We ran r2SCAN (VASP) on Si-site In at the (111) ESF in silicon (Si) (space group Fd-3m) (charge -1, relative to its site in the bulk) (remark: not checked against measurements) and found that its site energy (1.2 Å from the fault's middle, in cubic stacking) is -0.031 eV, its site energy (2.0 Å from the fault's middle, in hexagonal stacking) is -0.069 eV, its site energy (4.3 Å from the fault's middle, in hexagonal stacking) is -0.073 eV, its site energy (5.1 Å from the fault's middle, in cubic stacking) is -0.033 eV and its site energy (13.8 Å from the fault's middle, in cubic stacking) is -0.001 eV.
We ran r2SCAN (VASP) on Au interstitial at the (111) coherent twin boundary in germanium (Ge) (space group Fd-3m) (charge +1, relative to its lowest site in the bulk) (remark: not checked against measurements; the reference site may not be converged) and found that its site energy (6.6 Å from the fault's middle, beside 6 Ge) is 0.006 eV and its site energy (8.2 Å from the fault's middle, beside 6 Ge) is 0.029 eV.
When substitutional Bi solute on the Al site at a coherent (111) twin boundary in aluminum (Al) (space group Fm-3m) (relative to its site in the bulk) is calculated with RPBE on rescaled r2SCAN geometries (VASP) (remark: not checked against measurements), the site energy (0.0 Å from the fault's middle, in hexagonal stacking) is -0.126 eV and the site energy (2.3 Å from the fault's middle, in cubic stacking) is -0.033 eV.
When the solute Al on the (111) surface of Cu (space group Fm-3m) (unreconstructed, with the A step (close-packed, with a square microfacet), on the vicinal (557) surface with terraces 12.4 Å wide, one Al per 7.6 Å of step, relative to Al in place of a top-layer Cu atom in the terrace's middle) is calculated with RPBE on rescaled PBEsol geometries (remark: not checked against measurements), the site energy (in place of a step-edge Cu atom) is 0.14 eV, the site energy (in place of a top-layer Cu atom at the step's foot) is 0.02 eV, the site energy (attached to the step as an adatom, with the extra Cu atom at the bulk's energy) is 0.49 eV and the site energy (as an adatom on the terrace, with the extra Cu atom at the bulk's energy) is 1.23 eV.
We ran r2SCAN (VASP) on substitutional Si on the C site at the (6,2) double Shockley stacking fault on the (0001) plane in silicon carbide (SiC) (space group P6<sub>3</sub>mc) (4H polytype, Zhdanov numbers counted towards the Si face, charge 0, relative to its cubic site in the bulk) (remark: not checked against measurements) and found that its site energy (0.9 Å from the fault's middle towards the cation face, in cubic stacking) is 0.029 eV, its site energy (1.6 Å from the fault's middle towards the anion face, in cubic stacking) is 0.029 eV, its site energy (3.5 Å from the fault's middle towards the cation face, in cubic stacking) is 0.032 eV, its site energy (4.1 Å from the fault's middle towards the anion face, in cubic stacking) is 0.021 eV and its site energy (13.5 Å from the fault's middle towards the cation face, in hexagonal stacking) is 0.040 eV.
When H interstitial at the (111) coherent twin boundary in gallium arsenide (GaAs) (space group F-43m) (a rotation twin, charge +1, relative to its lowest site in the bulk on the polar fault's lower-energy side) is calculated with r2SCAN (VASP) (remark: not checked against measurements; uncertain by about 0.005 eV from the potential step across the fault), the site energy (0.1 Å from the fault's middle towards the cation face, beside 1 As) is -0.055 eV, the site energy (0.5 Å from the fault's middle towards the cation face, beside 1 As) is 0.386 eV, the site energy (1.7 Å from the fault's middle towards the anion face, beside 1 As) is -0.013 eV, the site energy (2.1 Å from the fault's middle towards the cation face, beside 1 As) is 0.365 eV, the site energy (3.2 Å from the fault's middle towards the anion face, beside 1 As) is 0.014 eV and the site energy (3.4 Å from the fault's middle towards the cation face, beside 1 As) is -0.004 eV.
When P-site S at the (111) ISF in gallium phosphide (GaP) (space group F-43m) (charge +1, relative to its site in the bulk on the polar fault's lower-energy side) is calculated with r2SCAN (VASP) (remark: not checked against measurements; uncertain by about 0.005 eV from the potential step across the fault), the site energy (0.4 Å from the fault's middle towards the anion face, in hexagonal stacking) is -0.015 eV, the site energy (2.8 Å from the fault's middle towards the cation face, in hexagonal stacking) is -0.012 eV, the site energy (3.6 Å from the fault's middle towards the anion face, in cubic stacking) is 0.001 eV, the site energy (5.9 Å from the fault's middle towards the cation face, in cubic stacking) is 0.005 eV and the site energy (9.9 Å from the fault's middle towards the anion face, in cubic stacking) is 0.000 eV.
We ran PBEsol on rescaled r2SCAN geometries (VASP) on substitutional Cd solute on the Au site at a coherent (111) twin boundary in gold (Au) (space group Fm-3m) (relative to its site in the bulk) (remark: not checked against measurements) and found that its site energy (0.0 Å from the fault's middle, in hexagonal stacking) is -0.029 eV and its site energy (2.4 Å from the fault's middle, in cubic stacking) is -0.020 eV.
When C-site Bi at the (111) ISF in carbon (C) (space group Fd-3m) (charge +1, relative to its site in the bulk) is calculated with PBEsol on rescaled r2SCAN geometries (VASP) (remark: not checked against measurements), the site energy (0.3 Å from the fault's middle, in hexagonal stacking) is -0.868 eV and the site energy (1.8 Å from the fault's middle, in hexagonal stacking) is -0.456 eV.
We ran HSE06 on r2SCAN geometries (VASP) on Sn on P's site at the coherent twin boundary on (111) in InP (space group F-43m) (a rotation twin, charge -1, relative to its site in the bulk on the polar fault's lower-energy side) (remark: not checked against measurements; uncertain by about 0.005 eV from the potential step across the fault) and found that its site energy (1.3 Å from the fault's middle towards the cation face, in hexagonal stacking) is 0.012 eV and its site energy (2.1 Å from the fault's middle towards the anion face, in cubic stacking) is 0.005 eV.
We ran r2SCAN (VASP) on C interstitial at the (111) intrinsic stacking fault in ruthenium (Ru) (space group Fm-3m) (relative to its lowest site in the bulk) (remark: not checked against measurements) and found that its site energy (0.0 Å from the fault's middle, beside 6 Ru) is 1.996 eV, its site energy (2.3 Å from the fault's middle, beside 6 Ru) is 1.021 eV and its site energy (4.3 Å from the fault's middle, beside 6 Ru) is 0.105 eV.
We ran PBEsol on aluminum as a solute on the (110) face of molybdenum (Mo) (space group Im-3m) (unreconstructed, with the step along [1-11], on the vicinal (5 4 -1) surface with terraces 11.5 Å wide, one Al per 8.1 Å of step, relative to Al in place of a top-layer Mo atom in the terrace's middle) (remark: not checked against measurements) and found that its site energy (in place of a step-edge Mo atom) is -0.09 eV, its site energy (in place of a top-layer Mo atom at the step's foot) is 0.66 eV, its site energy (attached to the step as an adatom, with the extra Mo atom at the bulk's energy) is 0.23 eV and its site energy (as an adatom on the terrace, with the extra Mo atom at the bulk's energy) is 1.14 eV.
We ran PBEsol on rescaled r2SCAN geometries (VASP) on Sn on In's site at the intrinsic stacking fault on (111) in InAs (space group F-43m) (charge +1, relative to its site in the bulk on the polar fault's lower-energy side) (remark: not checked against measurements; uncertain by about 0.005 eV from the potential step across the fault) and found that its site energy (0.4 Å from the fault's middle towards the cation face, in hexagonal stacking) is 0.015 eV, its site energy (3.1 Å from the fault's middle towards the anion face, in hexagonal stacking) is 0.030 eV and its site energy (4.0 Å from the fault's middle towards the cation face, in cubic stacking) is 0.002 eV.
When Sb-site Te at the (111) ISF in indium antimonide (InSb) (space group F-43m) (charge +1, relative to its site in the bulk on the polar fault's lower-energy side) is calculated with r2SCAN (VASP) (remark: not checked against measurements; uncertain by about 0.005 eV from the potential step across the fault), the site energy (0.5 Å from the fault's middle towards the anion face, in hexagonal stacking) is -0.023 eV, the site energy (3.3 Å from the fault's middle towards the cation face, in hexagonal stacking) is -0.012 eV, the site energy (4.3 Å from the fault's middle towards the anion face, in cubic stacking) is 0.000 eV and the site energy (7.1 Å from the fault's middle towards the cation face, in cubic stacking) is 0.004 eV.
We ran HSE06 on r2SCAN geometries (VASP) on Si substituting for Sb at the (110) antiphase boundary in gallium antimonide (GaSb) (space group F-43m) (charge -1, relative to its site in the bulk) (remark: not checked against measurements) and found that its site energy (1.2 Å from the fault's middle, beside 3 Ga and 1 Sb) is -0.123 eV and its site energy (3.2 Å from the fault's middle, beside 4 Ga) is 0.025 eV.
When Mg substituting for Al at the (111) antiphase boundary in scandium trialuminide (Al<sub>3</sub>Sc) (space group Pm-3m) (with a shift of 1/2[1-10], relative to its site in the bulk) is calculated with r2SCAN (VASP) (remark: not checked against measurements), the site energy (1.1 Å from the fault's middle, beside 8 Al and 4 Sc) is 0.093 eV, the site energy (1.1 Å from the fault's middle, beside 9 Al and 3 Sc) is -0.292 eV, the site energy (3.5 Å from the fault's middle, beside 4 Sc and 8 Al) is 0.090 eV and the site energy (10.6 Å from the fault's middle, beside 4 Sc and 8 Al) is -0.003 eV.